DFT results

According to HSE06 hybrid DFT, a vacancy of Sr in tetragonal SrTiO3 in I4/mcm (charge -1, spin 1/2, about C1 symmetry, nucleus: Sr with 12 O at 2.55 to 3.03 Å, 3.03 Å from the atom with the most spin) (remark: this charge is never the stable one; some of the distortion may be the host's own) has a quadrupole coupling eQVzz/h of ⁸⁷Sr of 4.49 MHz, a field-gradient asymmetry η of 0.21, a net spin on the atom (in its Voronoi cell) of -0.002 electrons, a net s spin on the atom (in its PAW sphere) of -0.002 electrons and a net d spin on the atom (in its PAW sphere) of -0.002 electrons.